Q: What does DD-PBE0 on HSE06 geometries give for Al-site Ag in wurtzite aluminum nitride in P6<sub>3</sub>mc (charge 0, spin 1, about C1 symmetry, nucleus: Al with 4 N at 1.87 to 1.89 Å, 1.87 Å from the atom with the most spin, the lower in axial coupling's size of 2 such)?
A: The quadrupole coupling eQVzz/h of ²⁷Al is -2.72 MHz and the net spin on the atom (in its Voronoi cell) is -0.001 electrons.

Q: What does r2SCAN on HSE06 geometries give for the Zn-Ge pair (Zn<sub>Al</sub>–Ge<sub>Al</sub>) in sapphire (alumina) (charge -1, spin 1/2, about C3 symmetry, nucleus: Al with 6 O at 1.83 to 2.00 Å, 3.46 Å from the atom with the most spin, mean of 3 alike) (remark: this charge is never the stable one)?
A: The quadrupole coupling eQVzz/h of ²⁷Al is 2.16 MHz and the net spin on the atom (in its Voronoi cell) is 0.002 electrons.